Computed values

Calculations on Hf on Al's site next to interstitial H in θ-Al2O3 (C2/m) (charge 0, Cs symmetry, local vibrational mode: the 2nd highest of 3) with RPBE at r2SCAN's lattice yield a harmonic wavenumber (100-site cell, one k-point) of 1473 cm-1. With r2SCAN+rVV10, we obtain for the band of the Si-O stretch of OH bonded to Hf and Si (mixed with the torsion of OH bonded to Si; 2 modes per cell) at the reacting site before the step Hf-O-H* + Hf(NMe2)4 → Hf-O-Hf(NMe2)3* + HNMe2 (earlier: HfCl4 binds at O-H and loses Cl as HCl, then H2O replaces the grafted group's Cl with OH, releasing HCl (three times)) on α-cristobalite SiO₂(101) with a single-silanol density of 4.9 nm⁻² (1.6 nm² supercell) (remark: such values missed their lab check in r2SCAN+rVV10) a harmonic wavenumber (intensity-weighted mean) of 843 cm-1 and a harmonic wavenumber with D in place of H of 720 cm-1. Calculations on the band of the wag of NH2 bonded to Si (one mode per cell) at the reacting site after the step N-H* + SiMe3(NMe2) → N-SiMe3* + HNMe2 on β-Si3N4(10-10) with 4.5 NH2 and 4.5 NH per nm² (1.3 nm² cell) with rev-vdW-DF2 (remark: such values missed their lab check in r2SCAN+rVV10; the product may have lower forms; less sure, as it couples to atoms that were held) yield a harmonic wavenumber of 715 cm-1. Calculations on a C_Si-Hᵢ pair in β-SiC (3C polytype, charge 0, C3v symmetry, local vibrational mode: the 4th highest of 5, mostly of atoms other than the defect's H and C, in a phonon gap) with r2SCAN (remark: its lab check passed, but had no case like this) yield a harmonic wavenumber of 700 cm-1.